Simulation summary

the reaction Ti(N(CH3)2)2* + H* → Ti(N(CH3)2)* + HN(CH3)2* on Si-terminated TiSi(210) (axes b < c < a) / optB88-vdW//rev-vdW-DF2 (remark: this method puts whole depositions too far uphill) / reaction energy (each species adsorbed separately) 0.66 eV
(101)-oriented α-cristobalite SiO$_{2}$ with 4.9 single surface silanol groups per square nanometer, etch step (*O)SnF3 + HF(g) + H2O(g) → *OH + H2O(g) + SnF4(g) (HF breaking the last Sn-O back bond, with H2O as the proton's relay; once the site has reacted with 2 HF; Sn in place of the reacting Si atom; the site also has a dative bond to *OH), 1.63 nm² supercell / rev-vdW-DF2//r2SCAN+rVV10 (remark: r2SCAN+rVV10 missed its lab check on barriers; a barrierless path may exist; a higher saddle may lie on the way; a lower adsorbed state, with the proton already passed, may exist; a proton is already shared or passed in the adsorbed state; the saddle covers only a later part of the step) / activation barrier (from the adsorbed state) 1.07 eV
defect complex of an oxygen vacancy and an added chlorine atom near the a-HfO$_{2}$/a-InGa$_{3}$Zn$_{2}$O$_{8}$ heterointerface, a-InGa$_{3}$Zn$_{2}$O$_{8}$ side of interface 1, d = 0.7 Å / DFT-r2SCAN (remark: one site in one model; includes a wider rearrangement of the stack; not checked against measurements) / binding energy (positive if bound) relative to a free Cl atom (charge +1 before and after) 3.63 eV
gas-phase ion-pair formation e⁻ + GaCl2(Me-amd) → GaCl2⁻ + Me-amd⁺ (rearranged) + e⁻, Me-amd: N,N'-dimethylacetamidinato / PBE0-D3(BJ)//ωB97X-D3(BJ) (remark: not checked against measurements) / thermochemical threshold energy at 0 K 9.22 eV
Si-Ge bond breaking by HF$_{2}$⁻(aq) in SiGe modeled as a SiH$_{2}$F-GeH$_{3}$ cluster, with 3 extra explicit water molecules and 1 M etchant, via an associative route / PBE0-D3(BJ)/SMD//B3LYP-D4 (remark: this method missed its lab check) / Gibbs energy of the product complex relative to the separated reactants (25 °C) -83.3 kJ/mol
tantalum disilicide (TaSi$_{2}$) (P6$_{2}$22), atomic site-swapping disorder, LRO parameter 0.90, ordered = 1, random = 0, no phonons, orientation-averaged / PBEsol + Kubo-Greenwood (remark: not checked against measurements) / residual resistivity 136 μΩ cm
Cl⁺ fragment ion production via e⁻ + TeCl$_{2}$ → TeCl + Cl⁺ + 2e⁻ in the gas phase / r2SCAN-D4//ωB97X-D3(BJ) (remark: not checked against measurements) / thermochemical threshold energy at 0 K 15.59 eV
rhodium metal (Rh) (Fm$\bar{3}$m), free-standing (111) slab, 1.1 nm thick,, slab of 5 atomic layers, ordered O adlayer (8 atoms/nm²) on the top surface / DFT-r2SCAN (remark: magnetic here, unlike the bulk, perhaps spuriously; functionals differ widely on its moments) / largest atomic magnetic moment 0.30 μB / lowest atomic magnetic moment (negative if opposed to the largest) -0.08 μB / net sum of the atomic magnetic moments (per 11-atom cell) 0.50 μB
clean Mo(110) surface, reaction MoO2Cl2 → MoO2Cl* + Cl* at a full inhibitor layer of ethanol (bound by EtOH → C2H5O* + ½ H2; 5.9 per nm²), less one molecule per cell,, 1.54 nm² supercell, gas pressure 10 Pa / transition-state theory on rev-vdW-DF2//r2SCAN+rVV10 (remark: not checked against measurements; an unconfirmed saddle; the reference layer relaxed to a lower form; with estimated vibrations) / Arrhenius activation energy of the reaction from the adsorbed state (400 °C) 0.05 eV / log10 of the rate constant of the reaction from the adsorbed state in s⁻¹ (400 °C) 12.8 / log10 of the reverse rate constant in s⁻¹ (400 °C) 12.3 / log10 of the forward rate per site in s⁻¹, ignoring the reverse reaction (400 °C) 4.2
α-gallium(III) nitride, Sb-for-Ga substitution, total magnetic moment 1 μB for q = +1 and 0 μB for q = 0 / r2SCAN + one-dimensional multiphonon theory with HSE06 coupling (remark: one vibration describes it poorly; near or past the s-wave limit, so it only shows fast capture; such values missed their lab check badly, and real capture can be far faster) / direct multiphonon capture cross-section at 300 K (electron capture at charge +1) 8.8e-14 cm²
the reaction chain-C6* → 2 CCC* on Al-terminated RuAl(100), chain-C6: a chain of bare carbon atoms / optB88-vdW//rev-vdW-DF2 (remark: not checked against measurements) / reaction energy (each species adsorbed separately) 1.27 eV
rutile stannic oxide (P4$_{2}$/mnm), Al-for-Sn substitution, charge 0, spin 1/2, about C2v symmetry, nucleus: O with 1 Al at 1.95 Å and 2 Sn at 2.06 to 2.07 Å, 2.74 Å from the atom with the most spin, mean of 4 alike / DD-PBE0 on HSE06 geometries / isotropic ¹⁷O hyperfine coupling a -3.21 MHz / axial ¹⁷O hyperfine coupling b (A∥ = a + 2b) -4.87 MHz / quadrupole coupling eQVzz/h of ¹⁷O 5.52 MHz / net spin on the atom (in its Voronoi cell) 0.026 electrons